interstitial F in amorphous InGaZnO4 (cooled at 3 K/ps), mean over sites by DD-PBE0 + transition-state theory with r²SCAN prefactors (remark: a learned potential made the glass; not checked against measurements; a lower hop is often missed; one hop doesn't show how mobile it is) => decimal logarithm of the per-second rate for F hopping to another site over the lowest barrier, charge -1, at 100 °C -0.1, decimal logarithm of the per-second rate for F hopping to another site over the lowest barrier, charge -1, at 250 °C 3.7, decimal logarithm of the per-second rate for F hopping to another site over the lowest barrier, charge -1, at 400 °C 5.7